First-principles data

r²SCAN predicts that Li3(NH2)2I (Cmc21) has a volume per atom of 12.6 Å³/atom.
r²SCAN gives TiPd2Pt9 intermetallic (P4/mmm) a closest Pt–Pt contact distance of 2.73 angstrom, a Ti–Pt nearest-neighbor distance of 2.73 angstrom and a Pd–Pt nearest-neighbor distance of 2.77 angstrom.
r2SCAN+rVV10 predicts that the rubidium copper zirconium telluride RbCuZrTe3 (P21/m) has a formation energy of -0.95 eV per atom.
r²SCAN predicts that MgAg4In2 intermetallic (P63/mmc) (remark: metallic, and in good metals electrons carry most of the heat) has a speed of longitudinal sound waves of 3.47 km/s, a shear sound velocity of 1.52 km/s, an average elastic wave velocity vm of 1.71 km/s, a ΘD of 189 K and a κ_min of 0.50 W/(m K).